Calculated properties

| compound | symmetry | system | method | remark | result |
|---|---|---|---|---|---|
| reaction Ru(Me-amd)2(CO)2* + O* → Ru(Me-amd)(CO)2* + CH3NC(CH3)(O)NCH3* on Ru(0001) | - | Me-amd: N,N'-dimethylacetamidinate | harmonic transition-state theory on RPBE//rev-vdW-DF2 | a ligand is bound by another atom than usual; the saddle is only one stage's, and another may be higher; the barrier may be far too high, as the path may not begin at the reactant's lowest pose; DFT didn't follow the whole path | log₁₀(k_−1/s⁻¹), reverse step, per site with θ = 1 for each reacting adsorbate, T = 300 °C -0.1 |
| 3C-SiC | F-43m | Mn on Si's site, 3C polytype, charge +1, spin 1, about Td symmetry, nucleus: C with 4 Si at 1.88 to 1.89 Å, 4.75 Å from the atom with the most spin, mean of 12 alike | HSE06 hybrid DFT | may be spin-contaminated | smallest-magnitude principal component of the carbon-13 HFC tensor -0.11 MHz; intermediate-magnitude principal value of the ¹³C hyperfine tensor -0.18 MHz; ¹³C hyperfine principal value Azz (largest in magnitude) -1.60 MHz; core-polarization contribution to the ¹³C isotropic hyperfine coupling constant 0.78 MHz |
| O vacancy near the interface of nitrided SiO2 on 4H-SiC(11-20) | - | distance to interface 1 = 5.3 Å, in a-SiO2, Si coordination number 2 | HSE06 hybrid DFT | one site in one model; this method missed its lab check | effective correlation energy U (negative for negative-U behavior), charge state +1 -1.01 eV |
| TiTaN2 | I41/amd | Ge diffusion by exchange with a vacancy, ordered-alloy cell, substitutional defect at N as a complex with a N monovacancy | RPBE on r²SCAN geometries | not checked against measurements | solute–vacancy binding energy (positive = attractive) 0.46 eV |
| AlI3(a) → AlI2(a) + I(a) on the Al-terminated (10-11) face of Ni2Al3 | - | - | harmonic transition-state theory on r²SCAN+rVV10//rev-vdW-DF2 | the same calculation in rev-vdW-DF2 missed its lab check on barriers; it probably has a faster way to split | log10 of the forward rate constant in s⁻¹ at 200 °C 9.4; log10 of the forward rate constant in s⁻¹ at 300 °C 10.0; log10 of the forward rate constant in s⁻¹ at 400 °C 10.4; log₁₀(k_−1/s⁻¹), reverse step, per site with θ = 1 for each reacting adsorbate, T = 300 °C 9.4; reactive sticking coefficient at 300 °C (log10) 0.0 |
| clean Mo(110) surface | - | surface Mo atom (bonded to 10 Mo, and to C of the adsorbate; level with the adsorbate-free surface's top heavy atom) beside intact adsorbed Pt(MeCp)Me3, adsorbed at a surface density of 0.89 × 10¹⁴ per cm² | r²SCAN on r²SCAN+rVV10 geometries | partly dissociated, with a bond stretched by over 18% | Bader effective charge of molybdenum in the ground state 0.13 e; atoms-in-molecules (AIM) charge on Mo with the core vacancy present and its charge counted -0.32 e |
| monolayer MoS2 with F substituting for S at 2.9 per nm² | - | recoil ejection of Mo from the surface, Mo given momentum along the outward surface normal, 3 Mo-S and 3 Mo-F bonds to the rest of the surface, Δz = 1.51 Å below the highest atom, 1.40 nm² cell, 0 K | r2SCAN meta-GGA | not checked against measurements | energy to remove a neutral Mo atom to infinity without relaxation 9.16 eV |
| w-aluminium nitride | - | Y replacing Al complexed with a native N interstitial (Y_Al–N_i), charge -3, atom: N with 5 Al at 2.00 to 2.02 Å, 1 Y at 2.13 Å and 3 N at 2.28 to 2.39 Å, part of the defect | HSE06 ΔSCF on r²SCAN geometries | such values missed their lab check | N 1s binding energy shift with respect to the pristine bulk -3.52 eV |